a monoclinic SrNi2(PO4)2·2H2O(001) slab (#12) (top layer a half layer of Ni, then OH, from the bulk band edges) was studied in r2SCAN+U, where its electron affinity equals 2.71 eV.